Calculated properties

amorphous In-Ga-Zn oxide (In:Ga:Zn = 3:1:1), Zn atom (neighbours O at 1.93, 1.94 and 2.01 Å; H at 1.68 Å; nearest metal Zn at 3.03 Å; 1.68 Å from the defect) at an O vacancy holding one H (charge +1; as H on metal; the missing O was bonded to 2 In and 2 Zn; nearest metals Zn at 1.9 Å, Zn at 1.9 Å, In at 2.1 Å, In at 2.5 Å and Zn at 3.7 Å) | r²SCAN ΔSCF (remark: not checked against measurements; a learned potential made the glass; without the cell's charged background, about 0.2 eV higher per unit of positive charge) | Zn 2p chemical shift in binding energy, referenced to the average of all Zn sites in the defect-free film 0.18 eV
amorphous HfO₂ surface bearing 6.7 OH groups per nm², reaction O-H* + ZnEt2 → O-ZnEt* + C2H6 (first ligand exchange), 1.19 nm² surface cell | transition-state theory on rev-vdW-DF2//r²SCAN+rVV10 (remark: r2SCAN+rVV10 missed its lab check on barriers; one patch of a glass that a learned potential made) | log10 of the rate constant in s⁻¹ from the adsorbed state at 300 °C 8.4 | log10 of the rate constant in s⁻¹ from the adsorbed state at 400 °C 9.0
ethylcyclopentadienyl-splitting step Al(N(CH₃)₂)2(EtCp)* → Al(N(CH₃)₂)2* + (EtCp)* on the Al-terminated NiAl(100) surface | harmonic transition-state theory on optB88-vdW//rev-vdW-DF2 (remark: the same calculation in rev-vdW-DF2 missed its lab check on barriers; an adsorbate's ring lies on the surface, and has nearly left its metal; the barrier may be far too high, as the path may not begin at the reactant's lowest pose; an earlier saddle may be higher; no saddle was found on the path) | log10 of the forward rate coefficient in s⁻¹ at 200 °C 10.1 | log10 of the forward rate coefficient in s⁻¹ at 300 °C 11.2 | log10 of the forward rate coefficient in s⁻¹ at 400 °C 12.1
BF3 adsorbed on Si(111), with one Cl on each top Si atom, coverage 0.87 per nm², intact | ωB97M-V//r²SCAN+rVV10 (remark: not checked against measurements) | adsorption energy E_ads (negative = exothermic) -0.18 eV